Simulation summary

Cd2AgMg in Pmmn was studied in r²SCAN, where its interband ε2 (0.5 eV) equals 57, its interband ε2 (0.75 eV) equals 20, its interband ε2 (1 eV) equals 14, its interband ε2 (1.25 eV) equals 15, its interband ε2 (1.5 eV) equals 28 and its interband ε2 (2 eV) equals 32.
KCeUS4 in Imma was studied in HSE, where its calculated band gap equals 2.4 eV.
Within r2SCAN+SOC, MgLi2SiS4 in Pmn21 is found to have a valence spin splitting of 0.00 meV and a conduction spin splitting of 0.00 meV.
Within r²SCAN, Sr3MgPt8 in R3m is found to have a states at the Fermi level per eV per atom of its element (Sr 4d) of 0.30 and a states at the Fermi level per eV per atom of its element (Pt 5d) of 0.50.
La8Ge5P in I-4 was studied in r²SCAN (remark: metallic, and in good metals electrons carry most of the heat), where its bulk over shear modulus equals 1.89, its longitudinal sound speed equals 3.87 km/s, its transverse sound speed equals 2.16 km/s, its mean sound speed equals 2.40 km/s, its Debye temperature equals 233 K and its minimum lattice thermal conductivity equals 0.48 W/(m K).
Rb3TaF7 in Cm was studied in r²SCAN, where its net moment equals 0.1 μB per atom.
Within r²SCAN, Sn3Ca in Pm-3m is found to have a reflectance (450 nm) of 81 %, a reflectance (550 nm) of 85 %, a reflectance (633 nm) of 84 % and a reflectance (650 nm) of 83 %.
CaTbMo2O8 in I-4 was studied in HSE (remark: 4f moments left out), where its sizes of the largest moments within atomic spheres (Mo) equals 0.45 μB.
Zr2AgBaF11 in I41/a was studied in r²SCAN, where its volume equals 14 Å³ per atom.
Within r2SCAN+rVV10, AmMnCsSe3 in Cmcm is found to have an electron density of states mass of 12 m_e, an effective density of conduction states at 300 K of 1e+21 per cm³, a distance to the next conduction band of its spin of 0.00 eV, a hole mass of 1.6 m_e, a hole density of states mass of 2.6 m_e and an effective density of valence states at 300 K of 1e+20 per cm³.
Within r2SCAN+U, Pu2ZnCuO8 in Cmmm is found to have a nearest neighbours (Cu–O) of 1.87 Å, a nearest neighbours (Pu–O) of 1.87 Å and a nearest neighbours (Zn–O) of 1.89 Å.
Within r²SCAN, Cu3KSe2 in C2/m is found to have a hole mass (along b) of 0.26 m_e, a hole mass (at 2° from a) of 3.3 m_e and a hole mass (at 2° from the normal to the ab plane) of 8.0 m_e.
trigonal iron thiogallate was studied in r2SCAN+rVV10, where its electrons per atom (filled shells, Fe 3d) equals 6.3, its band centre from the valence band top (filled shells, Fe 3d) equals -3.21 eV, its electrons per atom (filled shells, Ga 4s) equals 1.0, its band centre from the valence band top (filled shells, Ga 4s) equals -9.16 eV, its electrons per atom (filled shells, Ga 4p) equals 1.7 and its electrons per atom (filled shells, S 3p) equals 4.7.
Ag2SiAs2 in I-42d was studied in r2SCAN shifted to the HSE06 gap, where its refractive index at 589 nm (across c) equals 4.67 and its refractive index at 589 nm (along c) equals 4.57.
BiSr3As in Pmmn was studied in r2SCAN+rVV10 shifted to the HSE06 gap, where its refractive index at long wavelengths equals 2.98, its electronic permittivity equals 8.87, its refractive index at 589 nm equals 3.83, its birefringence at long wavelengths equals 0.115, its birefringence at 589 nm equals 0.677 and its onset of direct absorption at 1 per μm equals 1.36 eV.
PuK2S3 in C2/m was studied in r2SCAN+rVV10, where its nearest neighbours (Pu–S) equals 2.71 Å and its nearest neighbours (K–S) equals 3.02 Å.
In2BiSe4 in P4/nnc was studied in r2SCAN+rVV10 shifted to the HSE06 gap, where its refractive index at 589 nm (across c) equals 3.29 and its refractive index at 589 nm (along c) equals 3.16.
Pd2Ni2Ti2HfAs4 in Pm was studied in r²SCAN, where its mean Bader basin volume (Hf) equals 13.2 Å³, its mean Bader basin volume (Ti) equals 10.5 Å³, its mean Bader basin volume (Ni) equals 12.7 Å³, its mean Bader basin volume (Pd) equals 18.3 Å³ and its mean Bader basin volume (As) equals 20.2 Å³.
BiRb2Cs4Sb in P-6m2 was studied in r2SCAN+rVV10, where its nearest neighbours (Rb–Bi) equals 3.70 Å, its nearest neighbours (Rb–Sb) equals 3.70 Å, its nearest neighbours (Cs–Cs) equals 3.88 Å and its nearest neighbours (Cs–Sb) equals 3.93 Å.
Within r²SCAN, Ni14Zr2Si3 in R-3m is found to have a colour CIELAB (L*) of 83, a colour CIELAB (a*) of 0.00, a colour CIELAB (b*) of 4 and a colour CIELAB (C*) of 4.
Within r²SCAN, Ni9Cr2Nb in P4/mmm is found to have a volume of 11 Å³ per atom.
Within r2SCAN+rVV10, Tl3RbCs2Cl6 in C2/m is found to have a distance to the next valence band of 0.00 eV.
In7Ni2La3 in Cmmm was studied in r²SCAN, where its elastic constant (C11) equals 130 GPa, its elastic constant (C12) equals 53.2 GPa, its elastic constant (C13) equals 25.9 GPa, its elastic constant (C22) equals 108 GPa, its elastic constant (C23) equals 53.3 GPa and its elastic constant (C33) equals 115 GPa.
Within r2SCAN shifted to the HSE06 gap, LiYZnP2 in P3m1 is found to have a calculated onset above band gap of 1.10 eV, an onset of direct absorption at 10 per μm of 2.29 eV, a direct absorption at 589 nm of 0.00 per μm and an efficiency of an ideal solar cell 0.5 μm thick by direct absorption of 7.5 %.